Sr2CdAlBi4 (I-4m2); DFT-PBEsol; DOS near E_F (about ±0.2 eV) 0.250 states/eV per atom
Cr2Tl (I4/mmm), +1% uniaxial strain along [001]; DFT-PBE; DOS near E_F (about ±0.2 eV) 0.975 states/eV per atom; average band velocity magnitude at E_F 2.897 10⁵ m/s; strain-induced change in total energy 0.201 meV atom⁻¹; longitudinal stress in uniaxial tension (+) or compression (−) 0.519 GPa
TaReSe4 (P-6m2); PBE+D3(BJ); DOS near E_F (about ±0.2 eV) 0.760 states/eV per atom
In2AlNP2 (P3m1), at 4.5 GPa; DFT-PBEsol; DOS near E_F (about ±0.2 eV) 0.095 states/eV per atom
Fe6PtNi (P4/mmm); TPSS; DOS near E_F (about ±0.2 eV) 0.903 states/eV per atom; near-E_F spin polarization -62.10 %; maximum atom-resolved spin moment 2.721 μB
LaMnFeGe2 (I-4m2), +3% uniaxial strain along [110]; DFT-PBEsol; DOS near E_F (about ±0.2 eV) 1.160 states/eV per atom; near-E_F spin polarization -7.23 %; maximum atom-resolved spin moment 2.665 μB
Fe2CoPd (Cmmm), +2% biaxial strain in the (010) plane, other dimensions held; DFT-PBEsol; DOS near E_F (about ±0.2 eV) 0.756 states/eV per atom; near-E_F spin polarization -56.86 %; maximum atom-resolved spin moment 2.847 μB; mean in-plane stress (negative in compression) 7.232 GPa
layered LiMoO2 (R-3m); AM05; DOS near E_F (about ±0.2 eV) 0.251 states/eV per atom; average band velocity magnitude at E_F 6.709 10⁵ m/s
MoRu2 (Fd-3m); DFT-PBE; DOS near E_F (about ±0.2 eV) 1.412 states/eV per atom
CaFe2P2 (I4/mmm), at 2.5 GPa; DFT-PBEsol; DOS near E_F (about ±0.2 eV) 0.415 states/eV per atom
ordered Ta0.5Nb0.5P (Pmm2), +1.6% uniaxial strain along [010]; DFT-r2SCAN; DOS near E_F (about ±0.2 eV) 0.148 states/eV per atom
MgCu2HfO4 (P-6m2); DFT-PBE (remark: doubtful); DOS near E_F (about ±0.2 eV) 0.497 states/eV per atom
FeAs (P63/mmc), on the lattice of FeSb; WC; DOS near E_F (about ±0.2 eV) 1.226 states/eV per atom; average band velocity magnitude at E_F 2.563 10⁵ m/s; near-E_F spin polarization -47.29 %; maximum atom-resolved spin moment 2.086 μB [experiment: unstrained FeAs (MnP type): ordered moment 0.5 μB (for Fe, helical magnetic structure)]
Ta5TiN3 (Cm); SCAN; DOS near E_F (about ±0.2 eV) 0.295 states/eV per atom
HfTi2VN4 (P2/m); DFT-PBE; DOS near E_F (about ±0.2 eV) 0.429 states/eV per atom; near-E_F spin polarization -4.90 %; maximum atom-resolved spin moment 1.166 μB
MnFePt3Ni3 (P-4m2); DFT-r2SCAN; DOS near E_F (about ±0.2 eV) 0.423 states/eV per atom; near-E_F spin polarization -32.14 %; maximum atom-resolved spin moment 3.952 μB